Computed values

Q: What does PET-OMAD-S (machine-learned potential) give for triclinic SnZrS₃Te (P1, #1) (superlattice period 1 + 1)?
A: The B_0 is 11 GPa.

Q: What does RPBE give for rhombohedral AlBiO₃ (R3c, #161) (remark: doubtful: it includes the strain energy of another functional's geometry)?
A: The formation energy from the elements is -1.84 eV per atom.

Task: estimate the revTPSS result for an isolated sheet of HfSe₂ (bilayer, one layer rotated by 180°, Se directly above Hf) (remark: doubtful).
Answer: ionization potential 5.58 eV

Q: What does DFT-LDA give for an isolated sheet of ordered In₀.₅Ga₀.₅S (bilayer, one layer rotated by 180°, S at the hollow site) (remark: doubtful)?
A: The EA is 5.12 eV.